Q: What does r2SCAN + spin-orbit coupling give for LiLaOS (P4/nmm, tetragonal)?
A: The depth of the split-off band below the valence-band maximum is 0.13 eV, the valence-band spin splitting is 0.00 meV, the linear spin-splitting coefficient for holes is 0.00 eV Å, the spin-orbit-induced spin splitting in the conduction band is 0.00 meV and the k-linear conduction-band spin-splitting coefficient is 0.00 eV Å.

Q: What does r2SCAN + spin-orbit coupling give for Ca₃PCl₃ (Pm-3m, cubic)?
A: The depth of the split-off band below the valence-band maximum is 0.038 eV, the valence-band spin splitting is 0.00 meV, the linear spin-splitting coefficient for holes is 0.00 eV Å, the conduction-band spin-orbit splitting Δ_SO is 0.00 eV and the spin-orbit-induced spin splitting in the conduction band is 0.00 meV.

Task: estimate the r2SCAN + spin-orbit coupling result for BaAgTeBr (P4/nmm).
Answer: depth of the split-off band below the valence-band maximum 0.62 eV, valence-band spin splitting 0.00 meV, linear spin-splitting coefficient for holes 0.00 eV Å, spin-orbit-induced spin splitting in the conduction band 0.00 meV and k-linear conduction-band spin-splitting coefficient 0.00 eV Å

Task: estimate the r2SCAN + spin-orbit coupling result for Fr2SeBr6 (Fm-3m).
Answer: depth of the split-off band below the valence-band maximum 0.25 eV, valence-band spin splitting 0.00 meV, linear spin-splitting coefficient for holes 0.00 eV Å, spin-orbit-induced spin splitting in the conduction band 0.00 meV and k-linear conduction-band spin-splitting coefficient 0.00 eV Å

Task: estimate the r2SCAN + spin-orbit coupling result for Rb₃NbTe₃Se (R3m, rhombohedral).
Answer: depth of the split-off band below the valence-band maximum 0.32 eV, valence-band spin splitting 0.00 meV and spin-orbit-induced spin splitting in the conduction band 0.00 meV

Task: estimate the r2SCAN + spin-orbit coupling result for C₁₂H₂₈BrN (I-4, tetragonal).
Answer: depth of the split-off band below the valence-band maximum 0.42 eV, valence-band spin splitting 49 meV and spin-orbit-induced spin splitting in the conduction band 0.00 meV

Task: estimate the r2SCAN + spin-orbit coupling result for 15R-zinc sulfide.
Answer: depth of the split-off band below the valence-band maximum 0.055 eV, valence-band spin splitting 0.00 meV and spin-orbit-induced spin splitting in the conduction band 0.00 meV

Task: estimate the r2SCAN + spin-orbit coupling result for Ca₄As₂Te (Fd-3m, cubic).
Answer: depth of the split-off band below the valence-band maximum 0.10 eV, valence-band spin splitting 0.00 meV, linear spin-splitting coefficient for holes 0.00 eV Å, spin-orbit-induced spin splitting in the conduction band 0.00 meV and k-linear conduction-band spin-splitting coefficient 0.00 eV Å

Q: What does r2SCAN + spin-orbit coupling give for kesterite copper zinc germanium selenide?
A: The depth of the split-off band below the valence-band maximum is 0.15 eV, the valence-band spin splitting is 0.00 meV, the linear spin-splitting coefficient for holes is 0.13 eV Å, the spin-orbit-induced spin splitting in the conduction band is 0.00 meV and the k-linear conduction-band spin-splitting coefficient is 0.15 eV Å.

Task: estimate the r2SCAN + spin-orbit coupling result for Rb₂CePd₃F₁₂ (R-3m, rhombohedral).
Answer: depth of the split-off band below the valence-band maximum 0.28 eV, valence-band spin splitting 0.00 meV, linear spin-splitting coefficient for holes 0.00 eV Å, spin-orbit-induced spin splitting in the conduction band 0.00 meV and k-linear conduction-band spin-splitting coefficient 0.00 eV Å

Q: What does r2SCAN + spin-orbit coupling give for Mg₆Se₅S (C2/m, monoclinic)?
A: The depth of the split-off band below the valence-band maximum is 0.37 eV, the valence-band spin splitting is 0.00 meV, the linear spin-splitting coefficient for holes is 0.00 eV Å, the spin-orbit-induced spin splitting in the conduction band is 0.00 meV and the k-linear conduction-band spin-splitting coefficient is 0.00 eV Å.

Q: What does r2SCAN + spin-orbit coupling give for Ag₂InAlTe₄ (I-4, tetragonal)?
A: The depth of the split-off band below the valence-band maximum is 0.64 eV, the valence-band spin splitting is 6 meV, the linear spin-splitting coefficient for holes is 0.29 eV Å, the spin-orbit-induced spin splitting in the conduction band is 0.00 meV and the k-linear conduction-band spin-splitting coefficient is 0.05 eV Å.

Q: What does r2SCAN + spin-orbit coupling give for Rb₃IrH₆ (Fm-3m, cubic)?
A: The depth of the split-off band below the valence-band maximum is 0.62 eV, the valence-band spin splitting is 0.00 meV, the linear spin-splitting coefficient for holes is 0.00 eV Å, the spin-orbit-induced spin splitting in the conduction band is 0.00 meV and the k-linear conduction-band spin-splitting coefficient is 0.00 eV Å.

Q: What does r2SCAN + spin-orbit coupling give for C₂₄H₃₄N₄NiS₄ (P-1, triclinic)?
A: The depth of the split-off band below the valence-band maximum is 0.17 eV, the valence-band spin splitting is 0.00 meV, the linear spin-splitting coefficient for holes is 0.00 eV Å, the spin-orbit-induced spin splitting in the conduction band is 0.00 meV and the k-linear conduction-band spin-splitting coefficient is 0.00 eV Å.

Q: What does r2SCAN + spin-orbit coupling give for Cs3CaMg2Br9 (P-3m1)?
A: The depth of the split-off band below the valence-band maximum is 0.28 eV, the valence-band spin splitting is 0.00 meV, the linear spin-splitting coefficient for holes is 0.00 eV Å, the spin-orbit-induced spin splitting in the conduction band is 0.00 meV and the k-linear conduction-band spin-splitting coefficient is 0.00 eV Å.

Task: estimate the r2SCAN + spin-orbit coupling result for KSrCoH6 (F-43m).
Answer: depth of the split-off band below the valence-band maximum 0.094 eV, valence-band spin splitting 0.00 meV and spin-orbit-induced spin splitting in the conduction band 0.00 meV